First-principles data

CsInP2Se7 in C2 was studied in r2SCAN+rVV10, where its field gradient Vzz (Cs) equals 5.86 ×10²¹ V/m², its field gradient's asymmetry (Cs) equals 0.64, its quadrupole coupling size (Cs) equals 0.486 MHz, its highest NQR line (Cs) equals 0.100 MHz, its field gradient Vzz (In) equals -2.30 ×10²¹ V/m² and its field gradient's asymmetry (In) equals 0.95.